We ran vdW-DF-C09 on L12 Pd3Sn (biaxial ε_∥ = -1%, (001) plane) and found that its ΔE vs. the undeformed cell is 2.160 meV per atom and its avg. in-plane stress (+ = tension) is -2.147 GPa.
When VFe2Pt2 [C2/m] (-1% uniaxial strain along [010]) is calculated with PET-OMat-S (machine-learned potential), the ΔE vs. the undeformed cell is 0.365 meV per atom and the uniaxial stress σ (positive in tension) is -0.850 GPa.
When Cu2ZnCdGa2S6 [P1, triclinic] (biaxial ε_∥ = -1.2%, (001) plane) is calculated with PET-OMAD-S (machine-learned potential), the ΔE vs. the undeformed cell is 2.578 meV per atom and the avg. in-plane stress (+ = tension) is -1.804 GPa.
When Zr2Si [I4/mcm] (+2.4% uniaxial strain along [110]) is calculated with CHGNet 0.3.0 (machine-learned potential), the ΔE vs. the undeformed cell is 2.892 meV per atom and the uniaxial stress σ (positive in tension) is 1.976 GPa.